HLE17 gives tetragonal SrCuN (P4_2/mmc) a directional harmonic mean hole mass ⟨1/mh*⟩⁻¹ of 1.220 mₑ.
r2SCAN+D3(BJ) gives rhombohedral Cd3BeSeTe3 (R3m) a directional harmonic mean hole mass ⟨1/mh*⟩⁻¹ of 0.274 mₑ.
PBEsol+D3 gives Ba3Sb2O8 (R-3m) (+1.2% biaxial strain in the (0001) plane) an atomic volume of 17.2 Å³ per atom.
HSE12 gives cubic HfPdZn2 (F-43m) a theoretical band-gap energy of 0.00 eV.
PET-OMat-S+D3(BJ) (machine-learned potential) predicts that HfSnPtSe6 (R3) (-2.4% biaxial strain in the (0001) plane) has an E_strain of 10.14 meV atom⁻¹ and an average in-plane stress (tensile positive) of -2.910 GPa.
HISS predicts that trigonal BeCd2Hg3Te6 (P3m1) has a theoretical smallest valence-to-conduction band gap at the same k-point of 1.004 eV.
rVV10 gives Sn2PtSe6 (P-31m) (+1.5% biaxial strain in the (0001) plane) an E_strain of 3.701 meV atom⁻¹ and an average in-plane stress (tensile positive) of 1.523 GPa.
DFT (r2SCAN) gives MgCdHgSeTe2 (P1) an ω_max(Γ) of the simulation cell of 267.7 cm^-1 and a ΔE_mix vs. Cm Cd2HgSeTe2 and Cm Mg2HgSeTe2 of -6.505 meV atom⁻¹.